Formula, Space group, Method, Remark, Phonon-limited resistivity at 300 K [μΩ cm]
TiMo3C2N2, P-3m1, PBEsol, doubtful, 53